DFT results

Crystal  Symmetry  Case  Method  Remark  Result
Mo₄C₃Si  Pmm2  B_C defect (site 2 of 3), x_B = 8.33%  HSE06  -  average DOS within approximately ±0.4 eV of the Fermi level 0.303 states/eV per atom
Cr₅V  Cmmm  -  LDA  -  average DOS within approximately ±0.2 eV of the Fermi level 0.581 states/eV per atom
Co₃Nb  -  (0001)-oriented film, thickness ≈ 14 Å, Cu substituted for the outermost Co  r2SCAN  -  calculated energy gap 0.00 eV
VInCsCl₆  P312  neutral Va_Cl defect, vs. pure elements, 27 atoms/cell  r2SCAN  not the ground state  E_f 3.27 eV
TaFeSr₂O₆  P2₁/c  -  TASK  not the ground state  highest spin magnetic moment among all atomic sites 4.256 μB
Ga₄Ca  I4/mmm  (100) surface plane, film 6.5 angstroms in thickness  PBEsol  -  average DOS within approximately ±0.2 eV of the Fermi level 0.555 states/eV per atom
CoFeTaTi  F4̄3m  (110) surface plane, film 6.3 angstroms in thickness  PBEsol  -  electron work function 4.44 eV
Al₂GaSc₃P₆  C222  -  r2SCAN  doubtful: the gap is so narrow that the bands may be inverted  electron effective mass m* 0.63 m0
inverse Heusler CoFe₂Si  -  -  r2SCAN  -  cell volume per atom 10.8 Å³ per atom
Al₂Ga₂Eu  I4/mmm  (100) surface plane, film 4.2 angstroms in thickness  r2SCAN  -  average DOS within approximately ±0.2 eV of the Fermi level 0.712 states/eV per atom; electron spin polarization in an energy window around E_F 70.12 %; highest spin magnetic moment among all atomic sites 7.019 μB
FeYSi  P4/nmm  -  vdW-DF3-opt1  -  average DOS within approximately ±0.4 eV of the Fermi level 0.933 states/eV per atom
PbClBr  Pnma  -  r²SCAN+SOC  doubtful: it includes the strain energy of another functional's geometry  formation energy from the elements -1.20 eV atom⁻¹
Ga₆P₃As₂Sb  Pm  neutral Vac_Ga defect (site 3 of 6), vs. pure elements, 24 atoms/cell  BEEF-vdW  doubtful: it includes the strain energy of another functional's geometry  E_f 2.23 eV
SnGeSi₁₀  Pmm2  P_Si defect (site 8 of 10), substitution level 1/20  TPSSh  doubtful  total spin moment per cell 0.249 μB; highest spin magnetic moment among all atomic sites 0.004 μB
Cr₂ScTe₄  C2/m  (001) surface plane, film 12.2 angstroms in thickness  SevenNet-0 (machine-learned potential)  -  E_surf 0.62 J/m²
Pd₈NbTi₂  C2/m  (001) surface plane, film 18.0 angstroms in thickness  optB88-vdW  -  electron work function 4.06 eV
Rh₂Ir₃  I4/mmm  -  HSE06  -  average DOS within approximately ±0.4 eV of the Fermi level 0.824 states/eV per atom
Y2NiGe6  Amm2  (010) surface, 4.0 Å film  LDA  doubtful: it includes the strain energy of another functional's geometry  E_surf 1.26 J/m²
Mg₃H₄Si₂O₉  P31m  isolated sheet, 2 ML  HSE06+D3  doubtful  CBM depth below vacuum 0.62 eV
TaHf₂Se₆  -  neutral Vac_Se defect (next to 3 Hf) in a sheet, vs. pure elements, 27 atoms/cell  r²SCAN+SOC  doubtful: it includes the strain energy of another functional's geometry  E_f 3.19 eV
NiMoAs  P6̄2m  (101̄0) surface plane, film 20.6 angstroms in thickness  HSE06  -  electron work function 4.23 eV
MgKRbH₄  I4mm  (100) surface plane, film 6.1 angstroms in thickness  sX-LDA  -  calculated E_g^dir 2.781 eV
TiSnS2Se2  P3m1  P substituting for Se (site 3 of 4), 1 in 16  r²SCAN+D3(BJ)  doubtful  calculated widest DOS gap near the Fermi level E_F 0.201 eV
Sc5As4S  I4/m  (110) surface, 12.0 Å film  OFR2  -  average DOS within approximately ±0.2 eV of the Fermi level 0.227 states/eV per atom